LDA gives In₆N₂P₂SbAs (P1) (remark: doubtful: it includes the strain energy of another functional's geometry) an E_mix (ref. In₃NPAs and In₃NPSb, both Cm) of 5.372 meV atom⁻¹.